Within DFT-r2SCAN, chalcopyrite AgGaTe₂ is found to have an electronic permittivity by r2SCAN of 9.84. Measurements on it find an electronic permittivity of 11 (chalcopyrite, along c).

Within DFT-r2SCAN, CaPb3Se4 (Cmmm) is found to have an electronic permittivity by r2SCAN of 12.15.

orthorhombic Na₂CuAs (Cmcm, #63) was studied in DFT-r2SCAN, where its electronic permittivity by r2SCAN equals 9.29.

Within DFT-r2SCAN, CuBC4N4 (P-43m) is found to have an electronic permittivity by r2SCAN of 3.12.

Within DFT-r2SCAN, ZnIn2SnP4 (I-42m) is found to have an electronic permittivity by r2SCAN of 10.15.

MgCdSe2 (Pna21) was studied in DFT-r2SCAN, where its electronic permittivity by r2SCAN equals 5.10.

orthorhombic As₂Se₅ (Fdd2, #43) was studied in DFT-r2SCAN, where its electronic permittivity by r2SCAN equals 5.55.

orthorhombic ScAsTe (Pnma, #62) was studied in DFT-r2SCAN, where its electronic permittivity by r2SCAN equals 25.59.

orthorhombic CdAlSbTe (Pmm2, #25) was studied in DFT-r2SCAN, where its electronic permittivity by r2SCAN equals 9.33.

tetragonal CdZn₄Se₅ (I4̄m2, #119) was studied in DFT-r2SCAN, where its electronic permittivity by r2SCAN equals 6.45.

Within DFT-r2SCAN, monoclinic K₂LiVO₄ (C2/m, #12) is found to have an electronic permittivity by r2SCAN of 2.78.

Within DFT-r2SCAN, rhombohedral Sr₃Sc₄O₉ (R3, #146) is found to have an electronic permittivity by r2SCAN of 4.02.

Within DFT-r2SCAN, orthorhombic Ca₂Al₂O₅ (Ima2, #46) is found to have an electronic permittivity by r2SCAN of 3.21.

tetragonal ErZnAsO (P4/nmm, #129) was studied in DFT-r2SCAN, where its electronic permittivity by r2SCAN equals 8.91.

zinc blende GaP was studied in DFT-r2SCAN, where its electronic permittivity by r2SCAN equals 9.32. In experiments on it, the electronic permittivity is 9.11 (300 K).

monoclinic BiScO₄ (P2/c, #13) was studied in DFT-r2SCAN, where its electronic permittivity by r2SCAN equals 5.40.

monoclinic Na₃GeTaSi₃O₁₂ (Cc, #9) was studied in DFT-r2SCAN, where its electronic permittivity by r2SCAN equals 2.95.

trigonal Cd(OH)Cl (P3̄m1, #164) was studied in DFT-r2SCAN, where its electronic permittivity by r2SCAN equals 3.31.

Within DFT-r2SCAN, hexagonal Ca₃SiO₅ (P6₃mc, #186) is found to have an electronic permittivity by r2SCAN of 3.01.

Within DFT-r2SCAN, orthorhombic BaYCuS₃ (Cmcm, #63) is found to have an electronic permittivity by r2SCAN of 6.09.

monoclinic BaGaAlO₄ (C2, #5) was studied in DFT-r2SCAN, where its electronic permittivity by r2SCAN equals 3.03.

Within DFT-r2SCAN, tetragonal MgHgSn₂P₄ (I4̄, #82) is found to have an electronic permittivity by r2SCAN of 10.59.

Within DFT-r2SCAN, NaPr3Ge4O13 (P-1) is found to have an electronic permittivity by r2SCAN of 3.53.

ScSbSe3 (R3m) was studied in DFT-r2SCAN, where its electronic permittivity by r2SCAN equals 12.13.